DFT results

Sb2O8S (P2/c, #13); HSE06; magnetic moment per atom 0.00 μ_B/atom
Pb2Sc4CN2 (P-3m1, #164); r2SCAN; theoretical density 6.73 g/cm3; formation energy with respect to competing phases 158 meV atom⁻¹; cohesive energy 5.46 eV/atom; N(EF) 0.25 per eV per atom
SnHfRh2 (101) surface (I4/mmm, #139); r2SCAN; γ_surf 1.61 J/m²
Ir2As3Te (P21, #4); r2SCAN; B0 158 GPa
CuMn2CrO6 (C2/m); r2SCAN+U; B0 91 GPa
Ta5Na2N8 (P2/c, #13); r2SCAN; shear modulus G 114 GPa; Young's modulus of elasticity 280 GPa
BaSb2P (C2/m, #12); r2SCAN+rVV10; theoretical density 5.41 g/cm3; formation energy with respect to competing phases 106 meV atom⁻¹; cohesive energy 3.48 eV/atom; N(EF) 0.13 per eV per atom
Th2Te3Se3 (Pm, #6); HSE06; calculated band gap 1.08 eV
Mo2GeB2 (001) surface (Pmmn, #59), slab: large; the study of adsorption in BEEF-vdW (on RPBE's structures); σ(E_ads) of CO from the BEEF-vdW ensemble 0.05 eV
Gd2TaSnC2 (P63/mmc); r2SCAN; site magnetic moment (max.) 6.97 Bohr magnetons; Js 0.00 T; Fermi-level spin polarization magnitude 0.00 %; FM stabilisation energy against the most favourable competing order -23 meV per magnetic atom
CdYKTe3 (Cmcm, #63), Ba substituting for K (BaK); r2SCAN, against HSE06's band edges; EC − ED of the dopant 0.13 eV; acceptor transition level relative to the valence band maximum 2.22 eV; ionization energy of the deepest defect level, measured from the nearer band edge 0.13 eV
Ga3Co3Ge (R-3m, #166); r2SCAN; average formation energy E_f for a vacancy set 0.09 eV